First-principles data

ordered Sr0.5Ca0.5ZnCl4 (I-4, no. 82) by hybrid DFT (HSE06) (remark: doubtful: it includes the strain energy of another functional's geometry) → mixing enthalpy with respect to I41/a SrZnCl4 and I41/a CaZnCl4 2.636 meV per atom